{"formula": "ScIn15Sb16", "sg": "Cm", "case": "(021) surface", "xc": "r2SCAN+rVV10", "surface energy [J/m2]": 0.50}
{"formula": "monoclinic As1 Be1 P1 Si1", "sg": "No. 9", "case": "copper incorporated on the silicon sublattice", "xc": "r2SCAN, against HSE06's band edges", "defect's acceptor level, above the valence-band top [eV]": 0.58}
{"formula": "langasite-type Ba₃Ga₃TaSi₂O₁₄", "xc": "DFT-r2SCAN", "shear modulus [GPa]": 49, "Young's modulus [GPa]": 126}
{"formula": "tetragonal Rh1 Ta1", "sg": "No. 123", "case": "(112) slab", "xc": "DFT-PBEsol", "surface energy [J/m2]": 2.82}
{"formula": "cubic Ga4 N1 Sb3", "sg": "No. 215", "xc": "DFT-r2SCAN", "formation energy [eV/atom]": 0.00}
{"formula": "triclinic In31 Pt1 S32", "sg": "No. 1", "xc": "DFT-r2SCAN", "remark": "the magnetic order is undecided", "net magnetic moment [μB/atom]": 0.02}
{"formula": "LiNbO3-type PbZnO₃", "xc": "DFT-r2SCAN", "net magnetic moment [μB/atom]": 0.00}
{"formula": "chalcopyrite CuAlTe₂", "experiment": "band gap 2.06 eV (chalcopyrite, 300 K), band gap 2.06 eV (approximate), density 5.5 g/cm³ (chalcopyrite)", "xc": "DFT-HSE06", "calculated least direct gap [eV]": 2.22, "calculated band gap with spin-orbit coupling [eV]": 2.02, "density [g/cm³]": 5.19, "energy above competing phases [meV/atom]": -71}
{"formula": "hexagonal Ta₂N", "sg": "No. 162", "case": "(0001) slab, slab: large", "xc": "BEEF-vdW, on RPBE's structures", "adsorption energy of O by BEEF-vdW [eV]": -3.14}
{"formula": "hexagonal Al9 Ni2 Sr1", "sg": "No. 191", "case": "(10-11) slab, no spin", "xc": "DFT-r2SCAN", "surface energy [J/m2]": 1.15}
{"formula": "Cs3Te2S", "sg": "P31m", "xc": "r2SCAN+rVV10", "formation energy [eV/atom]": -1.07}
{"formula": "tetragonal Cd1 P4 Si2 Zn1", "sg": "No. 82", "case": "start: r²SCAN", "xc": "GW (G0W0@r2SCAN)", "calculated band gap [eV]": 2.25}
{"formula": "orthorhombic Cd1 Mg1 S1 Se1", "sg": "No. 29", "xc": "DFT-HSE06", "calculated band gap [eV]": 2.78}
{"formula": "tetragonal Ag1 B1 Hg2 Se4", "sg": "No. 82", "xc": "G0W0@r2SCAN (with r2SCAN's spin-orbit coupling added)", "calculated least direct gap by G0W0 with spin-orbit coupling [eV]": 0.39, "calculated excess of the least direct gap over the band gap by G0W0 with spin-orbit coupling [eV]": 0.00}
{"formula": "rhombohedral Mg1 O2 V1", "sg": "No. 166", "xc": "DFT-HSE06", "net magnetic moment [μB/atom]": 0.00}
{"formula": "tetragonal Ce1 Cu1 N1 P1", "sg": "No. 129", "xc": "DFT-r2SCAN", "density [g/cm³]": 6.50, "energy above competing phases [meV/atom]": 97, "cohesive energy [eV/atom]": 5.06, "states at Fermi level [per eV per atom]": 0.43}
{"formula": "tetragonal Ga1 Sb2 Ti5", "sg": "No. 140", "case": "(112) slab", "xc": "DFT-r2SCAN", "surface energy [J/m2]": 1.73}
{"formula": "monoclinic Ag2 Hg1 Se2 Si1 Te2", "sg": "No. 5", "case": "indium incorporated on the silicon sublattice", "xc": "r2SCAN+rVV10, against HSE06's band edges", "defect's acceptor level, above the valence-band top [eV]": 0.03, "defect's deepest level, from the nearer band edge [eV]": 0.03}
{"formula": "cubic In1 Rh7", "sg": "No. 225", "xc": "DFT-r2SCAN", "energy of the cheapest swap of two unlike atoms [eV]": 0.40}
{"formula": "tetragonal Ir2 Mg1 Zr2", "sg": "No. 139", "xc": "DFT-r2SCAN", "formation energy [eV/atom]": -0.65}
{"formula": "tetragonal Hg1 Mg1 P4 Si2", "sg": "No. 82", "case": "lithium interstitial", "xc": "the study of a defect (r2SCAN, against HSE06's band edges)", "defect's formation energy in mid-gap, under the growth that favours it [eV]": 0.82, "interstitial's formation energy in mid-gap, from its element [eV]": -0.55}
{"formula": "tetragonal Fe1 Ga1 Si1", "sg": "No. 107", "xc": "DFT-r2SCAN", "net magnetic moment [μB/atom]": 0.00}
{"formula": "monoclinic Co1 Ir16 Si15", "sg": "No. 8", "xc": "DFT-r2SCAN", "density [g/cm³]": 13.22, "energy above competing phases [meV/atom]": 49, "cohesive energy [eV/atom]": 6.55, "states at Fermi level [per eV per atom]": 0.23}
{"formula": "Mg3V2O8", "sg": "Cmce", "experiment": "density 3.473 g/cm³ (orthorhombic, calculated crystallographic density)", "xc": "DFT-r2SCAN", "density [g/cm³]": 3.52, "energy above competing phases [meV/atom]": -28, "cohesive energy [eV/atom]": 5.70}
{"formula": "hexagonal Ga1 Ni2 Sc1", "sg": "No. 194", "xc": "DFT-r2SCAN", "density [g/cm³]": 6.76, "energy above competing phases [meV/atom]": 19, "cohesive energy [eV/atom]": 4.61, "states at Fermi level [per eV per atom]": 0.71}
{"formula": "cubic Fe2 Pd1", "sg": "No. 227", "xc": "DFT-r2SCAN", "density [g/cm³]": 9.25, "energy above competing phases [meV/atom]": 73, "cohesive energy [eV/atom]": 4.49, "states at Fermi level [per eV per atom]": 0.48}
{"formula": "LiPd3Si2", "sg": "Imm2", "xc": "DFT-r2SCAN", "density [g/cm³]": 6.73, "energy above competing phases [meV/atom]": -9, "cohesive energy [eV/atom]": 4.51, "states at Fermi level [per eV per atom]": 0.21}
{"formula": "4H-SiC", "sg": "No. 186", "experiment": "SiC (cubic, F-43m): smallest direct gap 6.0 eV (300 K)", "xc": "evGW0 from r2SCAN", "least direct gap by evGW0 [eV]": 4.80}
{"formula": "tetragonal Cr1 W8", "sg": "No. 139", "case": "dilute solid solution of palladium", "xc": "DFT-r2SCAN", "heat of solution of Pd [eV]": 1.07, "heat of solution of Pd at saturation [eV]": 1.37, "change of volume by one atom of Pd [Å³]": 3.4}
{"formula": "Y4As3", "sg": "I-43d", "case": "(211) surface", "xc": "RPBE", "adsorption energy of O by RPBE [eV]": -3.192}
{"formula": "triclinic Ag1 Ba3 Cr4 O32 P8", "sg": "No. 1", "xc": "r2SCAN+U", "volume [Å³/atom]": 13.1}
{"formula": "orthorhombic Ca3 Mo2 O7", "sg": "No. 36", "xc": "r2SCAN+U", "density [g/cm³]": 4.62, "energy above competing phases [meV/atom]": 12}